First-principles data

SOGGA predicts that ScNi7 in P-6m2 has an average DOS within approximately ±0.4 eV of the Fermi level of 1.346 states/eV per atom, a spin polarisation near the Fermi level of -39.31 % and a largest on-site spin moment of 0.443 Bohr magnetons.
DFT (LDA) gives the neutral Ni vacancy (VNi) in hexagonal MoNiCu intermetallic in No. 187 (36-atom supercell) an average DOS within approximately ±0.4 eV of the Fermi level of 0.502 states/eV per atom.
GAM gives a Hg-on-Zn substitution (HgZn) in tetragonal YHfZn2 intermetallic in No. 123 (on 1 of 16 sublattice sites) an average DOS within approximately ±0.4 eV of the Fermi level of 0.690 states/eV per atom.
DFT-PBEsol gives a Zr-on-Y substitution (ZrY) in monoclinic yttrium rhodium platinum boride YRh2PtB in No. 10 (on 1 of 6 sublattice sites) an average DOS within approximately ±0.4 eV of the Fermi level of 0.336 states/eV per atom.
DFT-PBEsol gives Zr substituting for Ti (site 3 of 4) in Ti4Nb3VN8 in Cm (1 in 12) an average DOS within approximately ±0.4 eV of the Fermi level of 0.451 states/eV per atom.
hybrid DFT (HSE06) gives a neutral Cu-on-Mn antisite in MnCu4In in P63mc (36-atom cell) an average DOS within approximately ±0.4 eV of the Fermi level of 0.255 states/eV per atom, a spin polarisation near the Fermi level of 3.80 %, a total spin moment per cell of 21 Bohr magnetons and a largest on-site spin moment of 4.482 Bohr magnetons.
HSEsol predicts that a Mn-on-Co substitution (MnCo) (next to 5 Co and 8 Fe) in tetragonal Fe6Co4PdNi intermetallic in No. 99 (dopant: Mn, 25%) has an average DOS within approximately ±0.4 eV of the Fermi level of 0.316 states/eV per atom, a spin polarisation near the Fermi level of -32.64 %, a total spin moment per cell of 29.25 Bohr magnetons and a largest on-site spin moment of 3.781 Bohr magnetons.
DFT-PBEsol predicts that monoclinic MoVSiGe3 in No. 8 has an average DOS within approximately ±0.4 eV of the Fermi level of 0.353 states/eV per atom, a modulus of rigidity (Hill average) of 136.7 GPa, a Young's modulus (Voigt–Reuss–Hill average) of 324.5 GPa, a highest Gamma-point phonon wavenumber of the calculated cell of 335.6 1/cm, a VMoGe4–VMoSi4 mixing energy (Cmme endmembers as reference) of 19.39 meV/atom and an isotropic Poisson ratio (VRH) of 0.187.
hybrid DFT (HSE06) gives neutral interstitial H (H_i) in trigonal titanium silicide Ti2Si in No. 157 (27-atom supercell) an average DOS within approximately ±0.4 eV of the Fermi level of 0.378 states/eV per atom.
DFT (r2SCAN) predicts that Ga substituting for Pt (site 2 of 3) in Pt5Zn in P4/mmm (1 in 20) has an average DOS within approximately ±0.4 eV of the Fermi level of 0.897 states/eV per atom.
hybrid DFT (HSE06) gives triclinic zinc platinum silicide Zn2Pt16Si9 in No. 1 (two dopants in close proximity) an average DOS within approximately ±0.4 eV of the Fermi level of 0.172 states/eV per atom.
hybrid DFT (HSE06) predicts that a neutral Pd vacancy (site 2 of 3) in Ba2SrPd4Sn3 in P-4m2 (30-atom cell) has an average DOS within approximately ±0.4 eV of the Fermi level of 0.497 states/eV per atom.
DFT-PBEsol predicts that a Co-on-Cu substitution (CoCu) in tetragonal WPd3Cu2 intermetallic in No. 123 (on 1 of 8 sublattice sites) has an average DOS within approximately ±0.4 eV of the Fermi level of 0.719 states/eV per atom, a spin polarisation near the Fermi level of -19.22 %, a total spin moment per cell of 2.754 Bohr magnetons and a largest on-site spin moment of 2.045 Bohr magnetons.
DFT (r2SCAN) predicts that an Ag-on-In substitution (AgIn) in trigonal CoPdAu2In intermetallic in No. 156 (on 1 of 6 sublattice sites) has an average DOS within approximately ±0.4 eV of the Fermi level of 0.448 states/eV per atom, a total spin moment per cell of 0.007 Bohr magnetons, a largest on-site spin moment of 2.143 Bohr magnetons and a spin polarisation near the Fermi level of 0.18 %.
DFT (r2SCAN) predicts that a Fe-on-Ir substitution (FeIr) in monoclinic calcium iridium germanide Ca3Ir2Ge4 in No. 12 (on 1 of 8 sublattice sites) has an average DOS within approximately ±0.4 eV of the Fermi level of 0.416 states/eV per atom and a spin polarisation near the Fermi level of -3.67 %.
HSEsol gives a neutral Br vacancy in a sheet of AgBrCl (36-atom cell) (remark: doubtful: the run may have ended in a false, metastable or unconverged electronic or spin state) an average DOS within approximately ±0.4 eV of the Fermi level of 0.626 states/eV per atom.
hybrid DFT (HSE06) predicts that a Co-on-Ru substitution (CoRu) (next to 7 Ru and 6 Si) in orthorhombic ruthenium silicide Ru5Si3 in No. 55 (on 1 of 20 sublattice sites) has an average DOS within approximately ±0.4 eV of the Fermi level of 0.400 states/eV per atom.
DFT-PBEsol gives an Ag-on-Cu substitution (AgCu) (next to 3 Co and 9 Cu) in trigonal CoNi4Cu3 intermetallic in No. 156 (dopant: Ag, 8.33%) an average DOS within approximately ±0.4 eV of the Fermi level of 1.112 states/eV per atom, a spin polarisation near the Fermi level of -57.93 % and a largest on-site spin moment of 1.687 Bohr magnetons.
DFT (r2SCAN) predicts that rhombohedral Zr4C2NO in No. 166 has an average DOS within approximately ±0.4 eV of the Fermi level of 0.288 states/eV per atom.
v2-sregTM gives B2 rhodium aluminide in No. 221 an average DOS within approximately ±0.4 eV of the Fermi level of 0.318 states/eV per atom.
AM05 predicts that a Hf-on-Y substitution (HfY) in monoclinic LaYRu2Zn intermetallic in No. 8 (on 1 of 6 sublattice sites) has an average DOS within approximately ±0.4 eV of the Fermi level of 0.816 states/eV per atom.
OFR2 gives the neutral Mg vacancy (VMg) in tetragonal Mg2RuPt9 intermetallic in No. 123 (24-atom supercell) an average DOS within approximately ±0.4 eV of the Fermi level of 1.027 states/eV per atom.
DFT-PBEsol gives a Pt-on-Sn substitution (PtSn) in tetragonal CoSn2 (cobalt distannide) in No. 140 (on 1 of 16 sublattice sites) an average DOS within approximately ±0.4 eV of the Fermi level of 0.675 states/eV per atom.
vdW-DF3-opt1 predicts that monoclinic lanthanum copper oxide La4CuO7 in No. 12 has an average DOS within approximately ±0.4 eV of the Fermi level of 0.061 states/eV per atom.
hybrid DFT (HSE06) predicts that ScHfIrPd in F-43m has an average DOS within approximately ±0.4 eV of the Fermi level of 0.456 states/eV per atom.
DFT-PBEsol predicts that the neutral Ti vacancy (VTi) (site 2 of 2) in monoclinic niobium titanium oxide NbTi3O8 in No. 12 (36-atom supercell) has an average DOS within approximately ±0.4 eV of the Fermi level of 0.276 states/eV per atom.
HISS gives a Bi-on-Se substitution (BiSe) (site 3 of 4) in 4Ha-tantalum(IV) selenide (on 1 of 24 sublattice sites) an average DOS within approximately ±0.4 eV of the Fermi level of 0.528 states/eV per atom.
HSE03 gives an Ag-on-Pd substitution (AgPd) (12-fold site) in monoclinic strontium palladium silicide SrPd3Si in No. 12 (on 1 of 18 sublattice sites) an average DOS within approximately ±0.4 eV of the Fermi level of 0.346 states/eV per atom.
SOGGA predicts that tetragonal CaY3Ag4 intermetallic in No. 123 has an average DOS within approximately ±0.4 eV of the Fermi level of 0.739 states/eV per atom.
DFT (LDA) predicts that the neutral Ta vacancy (VTa) (site 1 of 3) in trigonal W3Ta3C2N4 in No. 156 (48-atom supercell) has an average DOS within approximately ±0.4 eV of the Fermi level of 0.223 states/eV per atom.
DFT-PBEsol predicts that a P-on-S substitution (PS) (site 1 of 2) in tetragonal Sc4SiS3 in No. 139 (on 1 of 12 sublattice sites) has an average DOS within approximately ±0.4 eV of the Fermi level of 0.340 states/eV per atom.
hybrid DFT (HSE06) predicts that tetragonal BaZn3Al4 intermetallic in No. 123 (remark: doubtful) has an average DOS within approximately ±0.4 eV of the Fermi level of 0.284 states/eV per atom.